First-principles data

crystal	symmetry	case	theory	remark	surface energy [J/m2]
AgCaGe<sub>2</sub>	#62	(001) facet, 11.1-Å-thick slab	r2SCAN	-	0.46
Ca<sub>3</sub>Ga<sub>2</sub>Ge<sub>4</sub>	#12	(010) facet, 4.1-Å-thick slab	HSE06	doubtful: it includes the strain energy of another functional's geometry	0.85
TiNiSi2	P4/nmm	(101) surface, 9.8 Å film	HSE06	doubtful: it includes the strain energy of another functional's geometry	2.12
Ge2C	I41/amd	(110) surface, 3.7 Å film	rMS-RPBEl	doubtful: it includes the strain energy of another functional's geometry	1.34
Al<sub>3</sub>FeLa<sub>3</sub>Si<sub>2</sub>	#189	(10-10) facet, 18.3-Å-thick slab	LDA	doubtful: it includes the strain energy of another functional's geometry	1.22
V4Cr5	I4/mmm	(110) surface, 18.3 Å film	r²SCAN+rVV10	-	3.39
Fe<sub>3</sub>MnNi<sub>2</sub>	#12	(001) facet, 5.2-Å-thick slab	MACE-MPA-0 (machine-learned potential)	-	2.35
Ta2NbIn2Se6	R32	(10-11) surface, 15.2 Å film	HSE06	doubtful: it includes the strain energy of another functional's geometry	0.83